First-principles data

Q: What does optB88-vdW//rev-vdW-DF2 give for cyclo[C(CH2CH3)CH2CH2CHCH](ads) on Ru(10-15) (remark: the same calculation in rev-vdW-DF2 missed its lab check)?
A: The ΔE_form (ref. CH4(g) and H2(g)) is 3.94 eV.